Calculated properties

compound; theory; remark; static (relaxed-ion) inverse interfacial capacitance [m²/F]; static EOT adder with relaxed ions [Å]
P63mc BeO(11-20) on top of Fm-3m Ag(100); r²SCAN+rVV10; "an idealized interface; this method failed its lab check"; 2.1; 0.7
P3121 GeO2(10-10) on top of P63/mmc Ru(10-11); r²SCAN+rVV10; "an idealized interface; this method failed its lab check"; -0.8; -0.3
P4/nmm LaOCl(001) on top of Im-3m Ta(110); r²SCAN+rVV10; "an idealized interface; this method failed its lab check"; -0.9; -0.3
Pnma YAlO3(110) on P63/mmc Ti(0001), which rearranged; r²SCAN+rVV10; "an idealized interface; this method failed its lab check"; 0.0; 0.0
Pnma SrZrO3(010) on top of Fm-3m Pt(100); r²SCAN+rVV10; "it rests on a soft mode; an idealized interface; this method failed its lab check"; -0.1; 0.0
Pnma SrZrO3(010) on top of Fm-3m Ir(100); r²SCAN+rVV10; "it rests on a soft mode; an idealized interface; this method failed its lab check"; 0.5; 0.2
P4/nmm LaOBr(001) on top of Fm-3m Rh(100); r²SCAN+rVV10; "an idealized interface; this method failed its lab check"; -1.0; -0.3
P42/mnm TiO2(101) on top of P42/mnm MoO2(100), which rearranged; r²SCAN+rVV10; "it rests on a soft mode; an idealized interface; this method failed its lab check"; 1.3; 0.5
Pnma SrZrO3(010) on top of P-6m2 WN(10-10); r²SCAN+rVV10; "it rests on a soft mode; an idealized interface; this method failed its lab check"; 1.5; 0.5
Pbam PbZrO3(001), distorted by relaxation, on P63mc MoN(10-10); r²SCAN+rVV10; "it rests on a soft mode; an idealized interface; this method failed its lab check"; 1.3; 0.5
C2/c Y2SiO5(20-1) on top of Im-3m Ta(110); r²SCAN+rVV10; "an idealized interface; this method failed its lab check"; 0.0; 0.0
Pnma LaLuO3(100) on top of Fm-3m Au(110); r²SCAN+rVV10; "an idealized interface; this method failed its lab check"; 1.2; 0.4